Computed values

Crystal  Space group  System  Method  Remark  Result
HfRhPtGa  I-4m2, #119  -  vdW-DF3-opt1  -  electronic density of states near the Fermi level (within about 0.2 eV) 0.254 states/eV per atom; Fermi velocity averaged over the Fermi surface 3.102 10⁵ m/s
TaTi2  Cmmm  -  PET-OMat-S (machine-learned potential)  -  formation energy per atom 0.10 eV atom⁻¹
Cu2InBS4  I-4  -  PET-OMat-S (machine-learned potential)  -  ΔE_mix vs. I-42d CuInS2 and I-42d CuBS2 27.94 meV per atom
Ba2Zn4Al2SiGe  Amm2, #38  -1.5% uniaxial strain along [001]  r²SCAN  -  d_max from Ge to its first coordination shell 2.693 Å; average lateral strain 0.506 %
MgCdTe2  R3m  -  HSE06  -  cell parameter a 4.608 Å; lattice constant c 22.51 Å; crystal density 4.717 g/cm³; mean distance to the closest neighbouring atom 2.808 Å; shortest Te–neighbor distance in the first coordination shell 2.797 Å; d_max from Te to its first coordination shell 2.842 Å
CaLaIn4  Imm2, #44  -  PET-OMat-S (machine-learned potential)  -  lowest zone-center optical phonon frequency (negative if imaginary) 32.63 cm⁻¹
Ba2CdGa2O6  C2/m  -  r2SCAN+D3(BJ)-ATM  doubtful  reciprocal of the direction-averaged inverse hole effective mass 1.294 m₀
TiRuCuSn  I-4m2, #119  -  PBEsol  -  electronic density of states near the Fermi level (within about 0.2 eV) 0.999 states/eV per atom; Fermi velocity averaged over the Fermi surface 1.742 10⁵ m/s; G_VRH 31.48 GPa; Hill-averaged Young's modulus 89.15 GPa; elastic stiffness c11 216.8 GPa; elastic stiffness c12 136.6 GPa
TaRhSn  F-43m, #216  -  PBEsol+DMFT  -  largest lasting magnetic moment of any d shell in the paramagnetic regime 0.009 μ_B; maximum equal-time d-shell moment 1.209 μ_B
RbKS  P4/nmm, #129  -  PBEsol  -  elastic stiffness c13 14.45 GPa; elastic stiffness c33 36.94 GPa; elastic stiffness c44 6.89 GPa; Poisson's ratio from the Hill-averaged bulk and shear moduli 0.305; longitudinal sound velocity v_l (polycrystalline) 3.304 km/s; speed of sound (shear waves, polycrystal) 1.750 km/s
Al4PAs2Sb  P-42m  +1.2% uniaxial strain along [110]  PBEsol  without LO-TO splitting  ω_max(Γ) 387 cm⁻¹
CuAu-ordered copper indium selenide  -  +3% biaxial strain in the (001) plane, other dimensions held  LDA  -  energy relative to the unstrained structure 17.91 meV per atom; avg. in-plane stress (+ = tension) 3.712 GPa
Zr3In  P63/mmc  -  r²SCAN  -  lowest zone-center optical phonon frequency (negative if imaginary) 91.61 cm⁻¹
RbCdYBr6  P312  -  optB88-vdW  doubtful: it relaxed to a cell whose proportions differ from the given one's by over 8%  formation energy per atom -1.90 eV atom⁻¹
RhCo3Al4  P4/mmm  -  r²SCAN  without LO-TO splitting  ω_max(Γ) 427 cm⁻¹
bismuth sulphide  R-3c, #167  -0.8% uniaxial strain along [0001]  PBEsol  -  energy relative to the unstrained structure 0.140 meV per atom; uniaxial normal stress (compression negative) -0.204 GPa